SnF4(001), reaction Sn(THF)* + THF(g) → Sn(THF)2* at a top Sn atom (originally bonded to 6 F), cell area 1.65 nm² | RPBE//r2SCAN+rVV10 (remark: not checked against measurements; a state may be metastable) | reaction energy for uptake of the ligand: 1.10 eV
gaseous AsH3, name: arsine | G0W0@ωB97X-D3(BJ)//ωB97X-D3(BJ) | binding energy of the occupied level numbered 1 from the HOMO, degenerate sets counted once: 10.4 eV | binding energy of the occupied level numbered 2 from the HOMO, degenerate sets counted once: 13.1 eV
Ga2O3 in the amorphous state, O atom (bonded to 3 Ga; 3.32 Å from the defect) at interstitial H (charge -1; as H on metal; nearest metals Ga at 1.5 Å, Ga at 2.5 Å, Ga at 2.8 Å, Ga at 3.2 Å and Ga at 3.4 Å) | r²SCAN (remark: not checked against measurements; a learned potential made the glass; usually not the lowest form at this charge; without the cell's charged background, about 0.2 eV higher per unit of positive charge; with the core hole its sign may differ) | initial-state chemical shift of the O 1s binding energy from its mean in the defect-free film: -0.17 eV | defect-induced initial-state shift in the O 1s binding energy of the same atom: -0.31 eV
the gas-phase dissociative electron attachment e⁻ + La(vinyl)3 → La(vinyl)2 + C2H3⁻ | ωB97M-V//ωB97X-D3(BJ) (remark: not checked against measurements) | 0 K thermochemical limit for the reaction: 2.75 eV
a-In–Ga–Zn–O with cation ratio In:Ga:Zn = 3:2:1, Zn atom (neighbours O at 1.98, 1.99, 2.01 and 2.01 Å; nearest metal Ga at 3.29 Å; 2.78 Å from the defect) at interstitial H (charge +1; as a hydroxyl; nearest metals Ga at 2.5 Å, In at 2.7 Å, Zn at 2.8 Å, Ga at 3.1 Å and In at 3.1 Å) | r2SCAN ΔSCF (remark: not checked against measurements; a learned potential made the glass; includes a lasting rearrangement of the glass; without the cell's charged background, about 0.2 eV higher per unit of positive charge) | ΔBE(Zn 2p) relative to the Zn mean in the defect-free film: 0.29 eV
4H-SiC, Mg_Si–B_Si pair, 4H polytype, charge -1, C1 symmetry, local vibrational mode: the highest of 3, mostly of atoms other than the defect's B, in a phonon gap | r²SCAN (remark: its lab check passed, but had no case like this; the ground state's spin is unsure) | harmonic wavenumber: 706 cm^-1 | harmonic vibrational frequency with the defect's ¹¹B replaced by ¹⁰B: 709 cm^-1 | harmonic frequency with ¹³C replacing one ¹²C atom 1.76 Å from the defect's B: 697 cm^-1
α-In2Se3-type Ga2Se2Te QL, atomic order Se-Ga-Te-Ga-Se (bottom first), optimized from a polar initial structure, lower metal tetrahedrally and upper metal octahedrally coordinated | r2SCAN+rVV10 (remark: the polar form is unstable; another form is lower than the polar one) | in-plane lattice parameter a: 3.861 Å
vacuum-separated Hf0.5Zr0.5O2 (100) slab containing 8 cation planes and constructed from the tetragonal structure (space group P42/nmc), indices in the a, b, c = 3.6, 3.6, 5.2 Å setting, Hf/Zr alternating plane by plane, adsorbate-free | LDA on r2SCAN+rVV10 geometries (remark: not checked against measurements; it may have no barrier to the lower form; only metastable) | surface energy per unit area (mean of both faces): 1.83 J/m² | E − E(bulk monoclinic P21/c): 614.6 meV per cation
Si dangling bond back-bonded to two Si and one O near the HfO2/Si(001) interface, 0.4 Å into the Si from interface 1, the upper (001) face of Si against HfO2, total charge 0, reaction: Si-F + H2O → Si-OH + HF | HISS (remark: one path at one site in one model; an end point may not be fully relaxed; more than one step, with one saddle converged; not checked against measurements) | forward reaction barrier: 0.83 eV
Sn-O bond breaking by OH⁻(aq) in SnO2 modeled as a Sn(OH)3-OSn(OH)3 cluster, 6 extra explicit H2O, [etchant] = 1 M, hydrolysis pathway | ωB97M-V/SMD//B3LYP-D4 (remark: this method missed its lab check; the metal has fewer neighbors than in many solids, so may react far more easily than its film; the metal may hold too few waters; ωB97M-V's barriers on metals are below measured ones; forms with a further bridge, which can be much lower, were left out) | ΔE‡_elec(gas) contribution to ΔG‡ (25 °C): 57.0 kJ/mol | continuum solvation contribution to ΔG‡ at 25 °C: -6.6 kJ/mol | ΔZPVE term in ΔG‡ (25 °C): -9.7 kJ/mol | thermal enthalpy term ΔH‡_therm of the Gibbs energy of activation at 25 °C: 2.1 kJ/mol | entropy term (-TΔS) of the free energy barrier at 25 °C: -6.2 kJ/mol
monoclinic HfO2, Nb_Hf–Ca_Hf pair, charge 0, spin 1/2, about C1 symmetry, nucleus: Nb with 7 O at 1.86 to 2.32 Å, part of the defect, 3.73 Å from the atom with the most spin | DD-PBE0 on HSE06 geometries (remark: transition-metal guests' couplings missed their lab check; this charge is never the stable one) | isotropic HFCC of niobium-93: -0.90 MHz | dipolar ⁹³Nb hyperfine coupling T (A∥ = A_iso + 2T): -0.23 MHz
zinc-blende ZnS (space group F-43m), P on S's site, charge 0, D2d but nearly Td symmetry, local vibrational mode: the only one, 2-fold degenerate, in a phonon gap | r²SCAN (remark: its lab check passed, but had no case like this; a nearby empty level may soften the modes too much; the cell may be too small; may depend on the cell's size and k-points) | harmonic wavenumber: 245 cm^-1